{"compound": "CoPd₂Pt₅", "space_group": "I4/mmm", "method": "r²SCAN", "sizes of spin moments (with spin-orbit coupling, Co) [μB]": 2.32}